Simulation summary

1. AgK2Rb2F5 [C2/m, monoclinic]: GGA-PBEsol ΔEf -2.30 eV atom⁻¹